Calculated properties

- amorphous In-Ga-Zn oxide (In:Ga:Zn = 5:1:6), Zn atom (bonded to 4 O; 2.80 Å from the defect) at an O vacancy (charge +2; the missing O was bonded to 1 In, 1 Ga and 2 Zn; nearest metals In at 2.2 Å, Zn at 2.6 Å, Zn at 2.8 Å, Ga at 2.9 Å and Zn at 3.0 Å): DFT (r2SCAN) (remark: such values missed their lab check; a learned potential made the glass; the structure isn't a minimum in HSE06) ⁶⁷Zn C_Q 29.9 MHz, η$_Q$ 0.66
- planar-constrained hexagonal h-AlN with 33.3% of the cations replaced by Er, stress-free, Al$_{32}$Er$_{16}$N$_{48}$ SQS supercell, one configuration: r2SCAN+rVV10 cell volume normalised by the number of cation sites 24.09 Å3, lattice parameter ratio c/a 1.289
- amorphous indium-gallium oxide (1:5 In:Ga), Ga atom (bonded to 4 O at 1.81 to 1.87 Å), no defects, quench #1: r2SCAN with semicore states (remark: such values missed their lab check; a learned potential made the glass) ⁷¹Ga quadrupole coupling constant (C_Q) -16.3 MHz
- reaction MoCp(CO)2(NO)(g) + 4/9 (CH3)2NNH2(g) → Mo(s) + 5/6 CpH(g) + 4/9 CH3NCH2(g) + 3/2 CO2(g) + 4/3 HCN(g) + 1/18 N2(g): ωB97M(2) with measured sublimation enthalpies (remark: the same calculation in ωB97M-V missed its lab check) heat of reaction at 298 K (ΔH) -0.49 eV
- isolated neutral Cr–Pb atom pair, Φ = V/V$_C$, with V$_C$ the bare-nucleus Coulomb repulsion, lowest electronic state found: scalar-relativistic r2SCAN (remark: not checked against measurements) screening function at r = 0.7 Å 0.0194, screening function at r = 0.8 Å 0.0132, screening function at r = 0.9 Å 0.00930
- gas-phase dissociation ZnMe(NSi2H6) → Zn(NSi2H6) + CH3: r2SCAN-D4//ωB97X-D3(BJ) (remark: not checked against measurements) bond cleavage energy at 0 K 3.05 eV
- intergranular self-diffusion of titanium along the (11-21)[1-100] symmetrical tilt boundary in its hcp phase: RPBE (remark: the same calculation in r2SCAN missed its lab check; not relaxed in its magnetic state; may depend on the cell's width) migration energy of the Ti self-interstitial atom (SIA) in the [11-2-6] direction 0.55 eV
- amorphous Si$_3$N$_4$ with one added Ru atom, +2 charge state, Fermi level at the middle of the gap, averaged over supercells using the most stable site in each: r2SCAN+rVV10 on r2SCAN geometries (remark: not checked against measurements; a learned potential made the glass; the guest binds to a flaw of the glass in some cells) E$_{sol}$ (ref. bulk Ru) 3.80 eV, E$_{sol}$ vs. isolated Ru atom -2.87 eV
- o-hafnium(IV) oxide (Pca2$_1$), carbon–vacancy complex (CO–VO), charge -1, spin 1/2, on the O site with 3 Hf at a mean 2.10 Å and the O site with 4 Hf at a mean 2.18 Å, about C1 symmetry, nucleus: Hf with 6 O at 2.09 to 2.21 Å, with the most spin: r2SCAN on HSE06 geometries (remark: this charge is never the stable one; the electron may be partly the host's own) N↑ − N↓ in the atom's Voronoi cell 0.322 electrons
- isolated neutral I–Cs atom pair, lowest electronic state found, relative to the separated-atom limit: scalar-relativistic r2SCAN (remark: not checked against measurements) interaction energy ΔE$_{int}$ at 0.8 Å 815.3 eV, interaction energy ΔE$_{int}$ at 0.9 Å 529.0 eV, interaction energy ΔE$_{int}$ at 1 Å 349.7 eV, interaction energy ΔE$_{int}$ at 1.1 Å 238.4 eV, interaction energy ΔE$_{int}$ at 1.2 Å 167.0 eV, interaction energy ΔE$_{int}$ at 1.3 Å 119.2 eV
- Al-site Cu at the [1-10] symmetric tilt Σ3 (112) grain boundary in CsCl-type IrAl, on an Al site at a distance of 1.3 Å from the grain boundary plane, 1 solute atom per 0.88 nm² of boundary: DFT (r2SCAN) (remark: not checked against measurements) E$_{seg}$ vs. substitutional solute in bulk IrAl (E$_{seg}$ < 0: segregation favored) -0.13 eV
- isolated neutral Ni–Pt atom pair, lowest electronic state identified: scalar-relativistic r2SCAN energy separation of the two lowest-lying electronic configurations found at an internuclear distance of 0.6 Å 0.56 eV, energy separation of the two lowest-lying electronic configurations found at an internuclear distance of 0.7 Å 0.24 eV, energy separation of the two lowest-lying electronic configurations found at an internuclear distance of 0.8 Å 0.13 eV, energy separation of the two lowest-lying electronic configurations found at an internuclear distance of 0.9 Å 0.06 eV, energy separation of the two lowest-lying electronic configurations found at an internuclear distance of 1 Å 0.02 eV, energy separation of the two lowest-lying electronic configurations found at an internuclear distance of 1.1 Å 0.02 eV
- bare W(100), one impact of a neutral 8 eV He atom, incident along the normal, on a line that passes 0.90 Å from W at the top and 1.31 Å from W 1.5 Å below the top, slab at 0 K, depths below the host's highest atom, negative above it: r2SCAN molecular dynamics (remark: one trajectory, not a mean) E$_{kin}$,slab(t = 92.9 fs) 0.09 eV
- SiO$_2$(101) (α-cristobalite, single SiOH: 4.9 nm⁻²), surface O atom (bonded to H and Si, and to Hf of the adsorbate; 0.3 Å below the adsorbate-free surface's top heavy atom; one of 2 alike) beside intact adsorbed Hf(OMe)4, θ = 0.61 nm⁻²: PBEsol ΔSCF on r2SCAN+rVV10 geometries (remark: its lab check passed, but had no case like this) O 1s binding energy (referenced to the vacuum level of the adsorbate-free surface, calibrated to one measured line) 539.08 eV, O 1s binding energy shift relative to the substrate peak 1.13 eV
- one Ca atom on defect-free freestanding single-layer InSe, adsorbed state, 64-atom supercell of the sheet: HSE06+rVV10 on r2SCAN+rVV10 geometries (remark: the spin state depends on the k-mesh) HOMO energy relative to the vacuum level on the atom's side -3.65 eV, E$_{LUMO}$ − E$_{vac}$ (atom side) -3.06 eV
- InGaZnO$_4$ (indium gallium zinc oxide) (P2/m), osmium substitutional on gallium (OsGa), cation-ordered phase, lowest-total-energy configuration at each defect charge: hybrid DFT (HSE06) (remark: the supercell may bias an open shell's anisotropy; not checked against measurements) lowest principal elastic dipole moment at charge +3 and E$_F$ = E$_v$ (positive sign: defect expands the lattice) 9.1 eV, elastic dipole tensor, middle principal component, q = +3, E$_F$ at VBM, positive if the defect expands the lattice 14.3 eV, maximum eigenvalue of the elastic dipole tensor P$_{ij}$ for q = +3 and E$_F$ = E$_{VBM}$ (positive = expansive) 22.4 eV